Calculated properties

tetragonal Cd1 K1 O2 Rb1 (I4mm), -3% isotropic strain within the (001) plane / MACE-MPA-0+D3(BJ) (machine-learned potential) / volume 22.4 Å³/atom
monoclinic C5 Fe1 S5 (C2/c), 4 GPa / HSE12 / calculated smallest direct gap 2.643 eV / hole mass (harmonic mean over directions) 1.201 m_e
orthorhombic Hf1 N1 Zr2 (Cmmm) / PBEsol / lowest optical phonon at the zone centre (negative if imaginary) 112.7 cm⁻¹
Lu2ScAlO6 (C2/m) / HSE06 / calculated smallest direct gap 5.547 eV / hole mass (harmonic mean over directions) 1.174 m_e